Cs5AsSe4Cl2 [Amm2] by r²SCAN+rVV10 → Vzz at the As nucleus 2.05 ×10²¹ V/m², asymmetry parameter of the electric field gradient at As 0.59, magnitude of e²qQ/h at the As site 15.4 MHz, highest As NQR frequency 8.14 MHz, Vzz at the Cl nucleus -1.15 ×10²¹ V/m², asymmetry parameter of the electric field gradient at Cl 0.56
HIN2Sr4 [R-3m] by DFT (r2SCAN) → effective mass of electrons in the (001) plane 0.74 m_e, electron effective mass me* along the c direction 1.1 m_e
LiNpSb2O8 [Cmmm] by r²SCAN+U → per-atom electron population of the occupied Sb(5p) states 1.1, VBM-referenced center of mass of the occupied Sb 5p partial DOS -5.14 eV, per-atom electron population of the occupied O(2p) states 4.9, VBM-referenced center of mass of the occupied O 2p partial DOS -2.93 eV
RhPd8Ag2 [C2/m] by DFT (r2SCAN) → Vzz at the Rh nucleus 1.37 ×10²¹ V/m², asymmetry parameter of the electric field gradient at Rh 0.74, Vzz at the Ag nucleus -0.68 ×10²¹ V/m², asymmetry parameter of the electric field gradient at Ag 0.62
Ge2LaMgRh [I-4m2] by DFT (r2SCAN) → unscreened plasma frequency 3.30 eV, square root of the mean-square Fermi velocity 4.86 ×10⁵ m/s, ρλ 22.4 ×10⁻¹⁶ Ω m², ωp,min 3.16 eV, maximum Drude plasma frequency 3.37 eV, resistivity scaling figure of merit ρλ for the best axis 22.3 ×10⁻¹⁶ Ω m²
Nb3STe [P21/m] by DFT (r2SCAN) → formation energy per atom -0.59 eV/atom
K3UF7 [I41/a] by r²SCAN+U → calculated band gap 2.17 eV
Ti3V13 [Amm2] by DFT (r2SCAN) → smallest vanadium–vanadium separation d_min 2.57 angstrom, dNN(Ti–V) 2.66 angstrom
CsRbZnBr4 [P21/m] by r²SCAN+rVV10 shifted to the HSE06 gap → n(0) 1.74, electronic dielectric constant 3.01, optical constant n at 589 nm 1.77, long-wavelength birefringence 0.011, 589 nm birefringence 0.012, νd 35
AlTaV6 [Amm2] by DFT (r2SCAN) → per-atom electron population of the occupied Ta(5d) states 4.2, centre of gravity of the occupied Ta 5d states with respect to the Fermi energy -2.00 eV, per-atom electron population of the occupied V(3d) states 4.0, centre of gravity of the occupied V 3d states with respect to the Fermi energy -1.42 eV, per-atom electron population of the occupied Al(3p) states 2.7, centre of gravity of the occupied Al 3p states with respect to the Fermi energy -2.71 eV
LuNiAl4 [Cmcm] by DFT (r2SCAN) → calculated band gap 0.00 eV
Mg2Nb2VO8 [C2/c] by r²SCAN+U → b-axis hole effective mass 4.9 m_e, m*h,∥c 27 m_e
H2PoSr2 [I4/mmm] by DFT (r2SCAN) → energy separation between the two highest valence bands 0.72 eV
RbS8V4 [C2/m] by DFT (r2SCAN) → formation energy per atom -1.18 eV/atom
BaCu5P2Pd [P4/mmm] by DFT (r2SCAN) → interband ε2 at 0.5 eV 17, interband ε2 at 0.75 eV 17, interband ε2 at 1 eV 16, interband ε2 at 1.25 eV 17, interband ε2 at 1.5 eV 20, interband ε2 at 2 eV 15
Mg4OP2 [I4/mmm] by DFT (r2SCAN) → atomic volume 15.5 Å³ per atom
S4SnThTl2 [P2/m] by r²SCAN+rVV10 → formation energy per atom -1.13 eV/atom
LaRh2P2 [P4/nmm] by DFT (r2SCAN) → N(EF) 0.51 per eV per atom
CoNiRa2S4 [P4mm] by DFT (r2SCAN) → dNN(Co–S) 2.30 angstrom, dNN(Ni–S) 2.32 angstrom, dNN(Ra–S) 3.23 angstrom
BiFe6La12 [Im-3] by DFT (r2SCAN) → d(log moment)/d(log volume) 0.92, incompressibility K 35.3 GPa
V4Cr3Ni [Pmmm] by DFT (r2SCAN) → elastic shear modulus 78.9 GPa, E 200 GPa, Poisson's coefficient ν 0.27, D_calc 6.89 g/cm^3, incompressibility K 146 GPa, elastic anisotropy (universal index) 0.14
GeI8Sr3 [C222] by r²SCAN+rVV10 → E_above_hull 47 meV/atom, E_coh per atom 3.28 eV/atom, D_calc 4.18 g/cm^3, ΔHf (incl. SOC) -1.471 eV/atom
InNi4Sn6 [I-42m] by DFT (r2SCAN) → atomic volume 19.5 Å³ per atom
CrMgSn4 [I4/mcm] by DFT (r2SCAN) → N(EF) 0.51 per eV per atom
I2Li5S3Sb [Pnnm] by DFT (r2SCAN) → rate of change of the band gap with pressure -47.6 meV/GPa, calculated bandgap volume deformation potential αV 1.06 eV, calculated derivative of the smallest direct gap with respect to ln V 1.07 eV, incompressibility K 22.2 GPa
ordered WSe0.5S1.5 [P-6m2] by r²SCAN+rVV10 shifted to the HSE06 gap → calculated absorption onset relative to the band gap 0.65 eV, absorption threshold for vertical transitions at α = 10 μm⁻¹ 2.25 eV, coefficient of direct absorption for 589 nm light 2.4 per μm, maximum theoretical PV efficiency for a 0.5-micrometer-thick absorber (direct absorption only) 14.2 %
Ge2RhSr [Cmcm] by DFT (r2SCAN) → Bader volume averaged over Sr sites 18.6 Å^3, Bader volume averaged over Rh sites 21.7 Å^3, Bader volume averaged over Ge sites 22.1 Å^3
BiCdPuSb [Pmmm] by r²SCAN+rVV10 → DOS at the Fermi level (SOC included) 0.93 per eV per atom
CMo2Si2Th [P4/mmm] by DFT (r2SCAN) → average Bader charge of Th 1.86 e, average Bader charge of Mo 0.58 e, average Bader charge of Si -0.74 e, average Bader charge of C -1.55 e
CN2O2Sm2 [P-3m1] by DFT (r2SCAN) → energy separation between the two highest valence bands 0.00 eV
AuF6Rb [R-3m] by r²SCAN shifted to the HSE06 gap → absorption threshold for vertical transitions at α = 1 μm⁻¹ 4.71 eV, calculated absorption onset relative to the band gap 0.23 eV, absorption threshold for vertical transitions at α = 10 μm⁻¹ 5.86 eV, coefficient of direct absorption for 589 nm light 0.00 per μm, maximum theoretical PV efficiency for a 0.5-micrometer-thick absorber (direct absorption only) 0.0 %
Sb5Sc6Sn [C2/m] by r²SCAN+rVV10 → Vzz at the Sn nucleus 0.99 ×10²¹ V/m², asymmetry parameter of the electric field gradient at Sn 0.08